Computed values

At the r2SCAN meta-GGA level, Mg2NiCu3 (space group R-3m) shows an electrical resistivity at 300 K of 6.7 μΩ·cm.